Simulation summary

cubic Fe1 Ga1 Mn1 Pt1 [F-43m, cubic] | r²SCAN (remark: doubtful) | cell volume per atom: 13.7 A^3/atom
TlVF6 [R-3m] | HSE06 | effective mass of electrons: 3.33 mₑ
Pb3SnSe4 [C2/m] | LDA | cell volume per atom: 26.7 A^3/atom
rhombohedral Cs1 Er1 S2 [R-3m, rhombohedral] | PBEsol+U | calculated bandgap: 1.73 eV
ZrTaRu2 [P4/mmm] | HSEsol | electronic density of states near the Fermi level (within about 0.2 eV): 0.458 states/eV per atom
hexagonal Al1 Cs1 Si1 [P-6m2, hexagonal] | HSE06 | calculated bandgap: 0.53 eV
In4C2SSe [I-4] | HSE06 | calculated minimum direct band gap: 1.309 eV | harmonic average of the effective mass of holes over crystal directions: 0.223 mₑ
rhombohedral O3 Sn1 Sr1 [R-3, rhombohedral] | optB88-vdW | ΔH_f: -2.48 eV/atom
rhombohedral Ir4 P4 Se3 Te1 [R3, rhombohedral] | PBEsol | harmonic average of the effective mass of holes over crystal directions: 0.469 mₑ | VRH shear modulus G: 114.0 GPa | E_Hill: 284.4 GPa | elastic tensor component C11: 339.1 GPa | elastic tensor component C12: 113.5 GPa
tetragonal Al1 B1 N2 [P-4m2, tetragonal] | HSEsol | calculated minimum direct band gap: 4.313 eV
Zr3Pd [Pm-3n] | PET-OMat-S (machine-learned potential) (remark: without LO-TO splitting) | highest-frequency Γ mode without LO–TO splitting: 218 cm⁻¹
rhombohedral BaTiO3 [R3m, rhombohedral] | vdW-DF-C09 | calculated bandgap: 2.12 eV [experiment: BaTiO3 (tetragonal, P4mm): band gap 3.2 eV]
InGaS2 [P21/m], +0.8% biaxial strain in the (010) plane | r²SCANh | calculated bandgap: 1.69 eV
monoclinic Al1 In1 N4 Sc2 [Pm, monoclinic] | LDA (remark: doubtful: it includes the strain energy of another functional's geometry) | ΔH_f: -1.42 eV/atom
tetragonal Cl4 K1 Rb1 Ru1 S2 [I-4m2, tetragonal] | r²SCAN+D3(BJ) | lowest optical phonon frequency at Γ (imaginary shown as negative): -117.4 cm⁻¹
tetragonal Fe1 Ni1 Pt2 [P4/mmm, tetragonal] | HSE06 (remark: without LO-TO splitting) | highest-frequency Γ mode without LO–TO splitting: 246 cm⁻¹